Computed values

Cleavage along the (101) plane of ZrSi2 [Cmcm, no. 63] (C49-type (c < a < b setting), cleavage splitting one atomic layer between both surfaces, Si termination versus mixed Zr/Si termination) was studied in PBEsol on rescaled r²SCAN geometries (remark: not checked against measurements; this cut was chosen for its relaxed work, and a flat one may break fewer bonds), where its unrelaxed work of separation (both surfaces combined) equals 4.24 J m-2 and its maximum traction under rigid separation (estimated at the r2SCAN peak-traction opening) equals 27.2 GPa.

A freestanding 1.73 nm thick membrane with (100) surface orientation, made of Ni [Fm-3m, no. 225] (10-atomic-layer film with current flowing along [011] at 300 K) was studied in RPBE on rescaled PBEsol geometries (remark: not checked against measurements; a lower magnetic state may have been missed), where its ballistic electrical conductance per unit width with a rigid -0.2 eV shift of the Fermi level equals 32.7 G₀/nm, its ballistic electrical conductance per unit width with a rigid -0.1 eV shift of the Fermi level equals 33.7 G₀/nm, its ballistic electrical conductance per unit width with a rigid +0.1 eV shift of the Fermi level equals 34.5 G₀/nm and its ballistic electrical conductance per unit width with a rigid +0.2 eV shift of the Fermi level equals 29.7 G₀/nm.

Within r²SCAN + harmonic transition-state theory, a germanium dangling bond with three silicon neighbors near the interface between SiO2 and relaxed Si0.75Ge0.25(001) (0.5 Å into the Si0.75Ge0.25 from interface 2, total charge 0, reaction: Ge• + HF → Ge-F + H) (remark: one path at one site in one model; only H's modes are counted; no tunnelling; not checked against measurements) is found to have a hydrogen/deuterium rate ratio of the forward reaction at 125 °C of 8.0, a hydrogen/deuterium rate ratio of the forward reaction at 400 °C of 3.3, a hydrogen-to-deuterium isotope effect on the backward reaction rate at 125 °C of 1.4 and a hydrogen-to-deuterium isotope effect on the backward reaction rate at 400 °C of 1.4.

The Li_i-Ti_Hf complex in monoclinic HfO2 (charge 0, spin 1/2, about C1 symmetry, nucleus: Ti with 7 O at 2.02 to 2.41 Å and 1 Li at 2.31 Å, part of the defect and with the most spin) was studied in DD-PBE0 on HSE06 geometries, where its Voronoi atomic spin population ρ equals 0.873 electrons.

The ligand transfer F* + SnCl4 → Cl* + SnFCl3, which hands Cl to a top Al atom (originally bonded to 6 F) on α-AlF3(01-12) at its sixfold site (1.92 nm² cell) was studied in rev-vdW-DF2//r²SCAN+rVV10 (remark: r2SCAN+rVV10 missed its lab check on barriers; a higher saddle may lie on the way; a lower path may exist; the saddle may be that of another motion), where its reaction barrier with respect to the adsorbed reactant equals 1.10 eV, its transition-state energy vs. reactants at infinite separation equals -0.01 eV, its energy barrier of the back reaction from the adsorbed products equals 0.99 eV and its overall energy barrier, desorption included (largest energy rise from any state to any later state) equals 1.78 eV.

The Cu_i-Mg_Si complex in alpha-quartz SiO2 [P3221, no. 154] (charge +2, spin 3/2, about C1 symmetry, nucleus: Mg with 4 O at 1.91 to 1.95 Å, part of the defect, 1.95 Å from the atom with the most spin) was studied in HSE06 hybrid DFT, where its Voronoi atomic spin population ρ equals -0.001 electrons, its integrated s spin density inside the atomic PAW sphere equals -0.004 electrons and its atomic p spin population ρ_p (PAW sphere) equals -0.003 electrons.

Within r²SCAN+rVV10, a single Mn atom adsorbed on Mo(110) at a biaxial strain of −1.5% (remark: this method missed its lab check on metal adatoms) is found to have an adsorption energy referenced to the isolated gas-phase atom (negative if bound) of -3.324 eV.

one HCl molecule on free-standing monolayer h-BN with a 13-atom hole (the three rings about one B) whose 9 rim atoms each carry one H was studied in HSE06-D3(BJ) on r²SCAN+rVV10 geometries (remark: r2SCAN+rVV10 missed its lab check on the few such cases measured; partly strain, at r2SCAN+rVV10's lattice constant), where its penetration barrier relative to the physisorption minimum equals 0.132 eV.

SiHF2 adsorbed on Ir(100) was studied in r²SCAN+rVV10//rev-vdW-DF2 (remark: the same calculation in rev-vdW-DF2 missed its lab check), where its formation energy referenced to gas-phase HF, SiH4 and H2 equals -4.21 eV.

An ordered alloy with zirconium at a site fraction x = 1/16 on the ruthenium sublattice of Ru [P63/mmc, no. 194] (charge-neutral Ru15Zr cell with P-6m2 symmetry, under [0001] uniaxial tensile stress, remaining stresses zero) was studied in r2SCAN meta-GGA (remark: run without spin, though a magnetic state lies lower at the highest stress), where its length of the most stretched Ru–Ru bond at 0% tensile strain equals 2.670 Å, its length of the most stretched Ru–Ru bond at 1% tensile strain equals 2.687 Å, its length of the most stretched Ru–Ru bond at 2.5% tensile strain equals 2.713 Å, its length of the most stretched Ru–Ru bond at 5% tensile strain equals 2.759 Å, its length of the most stretched Ru–Ru bond at 7.5% tensile strain equals 2.823 Å and its length of the most stretched Ru–Ru bond at 8.8% tensile strain equals 2.871 Å.

SiC [F-43m] (in tension along [211], other stresses relaxed) was studied in GGA-PBEsol, where its σ_true (tension, ε = 1%) equals 4.52 GPa, its σ_true (tension, ε = 2.5%) equals 11.1 GPa, its σ_true (tension, ε = 5%) equals 21.3 GPa, its σ_true (tension, ε = 7.5%) equals 30.5 GPa, its σ_true (tension, ε = 10%) equals 38.4 GPa and its σ_true (tension, ε = 12.5%) equals 44.7 GPa.

the deposition of Mo5Si3(s) from 5 MoI4(g) and 16 SiH2I2(g) with release of 13 SiI4(g) and 16 H2(g) was studied in ωB97M-V with measured sublimation enthalpies and rev-vdW-DF2's formation energy of the solid (remark: this method missed its lab check), where its reaction enthalpy ΔH at T = 298 K equals -17.27 eV.

Within r²SCAN with HSE06 band edges, the Fe_i defect in fluorite CeO2 (optimal growth conditions for doping, Fe at 0 eV on a chemical-potential scale where the pure element is 0) (remark: a lower state may be missing; an unsure finite-size correction; not checked against measurements) is found to have a charge-state +6 formation energy (E_F at the VB maximum) of -6.18 eV and a charge-state +5 formation energy (E_F at the VB maximum) of -5.90 eV.

the N_O defect near the Al2O3-on-Al0.25Ga0.75N(0001) interface (a-Al2O3/Al0.25Ga0.75N(0001) (Ga face) interface 1, site in the a-Al2O3 1.0 Å from the interface, 2 Al + 1 Ga neighbours) was studied in r2SCAN meta-GGA (remark: one site in one model; shallow levels aren't counted; a nearby site is lower; a lower state of another sort isn't counted; includes a wider rearrangement of the stack), where its thermodynamically stable charge state for E_F at the Al0.25Ga0.75N valence band maximum equals 3 e and its thermodynamically stable charge state at E_F = E_CBM in Al0.25Ga0.75N equals -1 e.

Within r2SCAN meta-GGA, an O atom (bonded to 1 Ga and 3 Zn; to 4 Zn without the defect; 1.74 Å from the defect) at an O vacancy (charge +2; the missing O was bonded to 2 Ga and 1 Zn; nearest metals Ga at 1.4 Å, Zn at 2.2 Å, Ga at 2.5 Å, Zn at 2.7 Å and Zn at 2.8 Å) in amorphous In-Ga-Zn oxide (In:Ga:Zn = 2:1:3) (remark: such values missed their lab check; a learned potential made the glass; includes a lasting rearrangement of the glass) is found to have a ¹⁷O quadrupole coupling C_Q (eQV_zz/h) of 4.84 MHz and an EFG asymmetry parameter η of 0.67.

Within r²SCAN on r²SCAN+rVV10 geometries, a Cl atom (bonded to Al, and to Ge of the surface) of intact adsorbed AlMe2Cl on bare Ge(100), with buckled dimers (p(2×2)) (coverage 0.78 per nm²) (remark: at best metastable, as a reacted form is lower) is found to have a Bader atomic charge q(Cl) in the electronic ground state of -0.71 e, a Bader charge on core-ionised Cl, counting the hole's positive charge of -0.04 e and a ΔN_Bader of the adsorbate (core-hole state minus ground state, overestimates charge transfer) of 0.29.

The Ni_Zr defect in m-ZrO2 (charge +2, spin 1, about C1 symmetry, nucleus: O with 3 Zr at 2.03 to 2.21 Å, 2.79 Å from the atom with the most spin) was studied in r²SCAN on HSE06 geometries (remark: a lower, rearranged state exists; in a test radical the isotropic part was over 25% off the all-electron value), where its isotropic hyperfine parameter a for ¹⁷O equals -5.79 MHz and its anisotropic part b of the ¹⁷O hyperfine interaction (A∥ = a_iso + 2b) equals -4.86 MHz.

free-standing TiO2 in the rutile structure (P42/mnm, (110) slab, thickness = 6 cation layers) (2×1 lateral cell (38 Å²), no adsorbates, 2 substitutional Sc at Ti sites and 1 V_O, dopants in the subsurface cation layer) was studied in r²SCAN+rVV10 (remark: not checked against measurements; the k-mesh can miss a band edge), where its dopant-side surface ionization potential equals 7.08 eV, its VBM depth below the far-side vacuum level equals 7.58 eV, its dopant-side electron affinity equals 4.80 eV, its far-side electron affinity equals 5.29 eV and its calculated E_gap (counting any surface states) equals 2.28 eV.

Within r2SCAN meta-GGA, the H_i defect in zincblende ZnTe (M_tot = 0 μ_B at q = +1, M_tot = 1 μ_B at q = 0) (remark: one charge is never the lowest (negative U); such values missed their lab check) is found to have an energy released on relaxing charge state +1 from the equilibrium geometry of charge state 0 to its own of 0.62 eV, an electron–phonon coupling strength (Huang–Rhys factor) in charge state +1, from the geometry of charge state 0 of 31, an effective phonon energy ħΩ in charge state +1, along the +1/0 configuration coordinate of 19 meV, an energy released on relaxing charge state 0 from the equilibrium geometry of charge state +1 to its own of 0.64 eV, an electron–phonon coupling strength (Huang–Rhys factor) in charge state 0, from the geometry of charge state +1 of 33 and an effective phonon energy ħΩ in charge state 0, along the +1/0 configuration coordinate of 19 meV.

Within r²SCAN+rVV10, a C atom (in C6H14N; bonded to 3 H and C; one of 4 alike) of the adsorbed product of the step SiH3(NiPr2) → SiH3* + NiPr2* on O(2×1)/W(110) with threefold-hollow adsorption at θ_O = 0.5 (0.88 nm⁻² coverage) (remark: the product may have lower forms) is found to have an internuclear distance of the carbon-hydrogen bond of 1.09 Å, a bond length d(C-C) of 1.53 Å and a height z (z = 0 at the top heavy atom of the adsorbate-free surface) of 2.7 Å.

Within ωB97M-V//r²SCAN+rVV10, the reaction Al* + 3 F* + 2 PEt3(g) → Al vacancy + AlF3(PEt3)2(g) at a top Al atom (originally bonded to 3 F and 3 O) on fluorinated alpha-Al2O3(0001), 10.2 F/nm² (surface: rebuilt, cell area: 1.37 nm²) (remark: not checked against measurements; the surface has many rebuilt forms, and lower ones may exist) is found to have an overall reaction energy, normalized per atom removed of 2.38 eV.

Within HISS, Sc on Hf's site near the interface of monoclinic HfO2(001) on amorphous SiO2 (1.1 Å into the monoclinic HfO2 from interface 2, at a site bonded to 7 O) (remark: one site in one model; a metastable level in HSE06; the same calculation in HSE06 missed its lab check) is found to have a Fermi level above the monoclinic HfO2 VBM at which charge states 0 and -1 have equal formation energy of 1.72 eV.

C on Si's site next to In on Si's site in diamond cubic Si [Fd-3m] (charge 0, spin 1/2, about Cs symmetry, nucleus: Si with 3 Si at 2.32 to 2.34 Å and 1 In at 2.61 Å, with the most spin, mean of 2 alike) was studied in r²SCAN on HSE06 geometries (remark: the cell is far too small for this state; the isotropic part lacks core polarization), where its ²⁹Si isotropic hf coupling (A_xx + A_yy + A_zz)/3 equals -16.6 MHz and its anisotropic part b of the silicon-29 hyperfine interaction (where A∥ = a + 2b) equals -8.88 MHz.

The Ag_In defect in cubic InP [F-43m, no. 216] (energetically preferred configuration in each charge state) was studied in HSE06 hybrid DFT, where its shift of the defect formation energy on -1.5% hydrostatic volume change, q = -1, Fermi level pinned at the valence band maximum equals -33 meV, its shift of the defect formation energy on +1.5% hydrostatic volume change, q = -1, Fermi level pinned at the valence band maximum equals 29 meV, its E_f(ε) − E_f(0) for charge state q = -1 with E_F at the VBM, biaxial strain ε = -2% in the (001) plane, most favorable orientation equals -192 meV, its E_f(ε) − E_f(0) for charge state q = -1 with E_F at the VBM, biaxial strain ε = +2% in the (001) plane, most favorable orientation equals -199 meV, its change in defect formation energy at -1% strain under uniaxial stress along [110] for charge state -1, most favorable orientation, Fermi level at the VBM equals -108 meV and its change in defect formation energy at +1% strain under uniaxial stress along [110] for charge state -1, most favorable orientation, Fermi level at the VBM equals -46 meV.